We ran r²SCAN on La8RuAg2C (space group P-1) and found that its C24 is 1.5 GPa, its C25 is -2.6 GPa, its C26 is -0.5 GPa, its C34 is -5.0 GPa, its C35 is -4.4 GPa and its C36 is 0.9 GPa.

We ran r²SCAN on rhombohedral Ga4Ni3Rh (space group R3, #146) and found that its C11 is 240 GPa, its C12 is 126 GPa, its C13 is 139 GPa, its C33 is 237 GPa, its C44 is 57.6 GPa and its C14 is 2.1 GPa.

We ran r²SCAN on orthorhombic GeLiNbO5 (space group Pnma, #62) and found that its C44 is 58.6 GPa, its C55 is 60.3 GPa and its C66 is 33.7 GPa.

When BiNiO(AsO4) (space group P-1) is calculated with r2SCAN+U, the C24 is 4.2 GPa, the C25 is 3.4 GPa, the C26 is 2.5 GPa, the C34 is 6.3 GPa, the C35 is -16.6 GPa and the C36 is 13.0 GPa.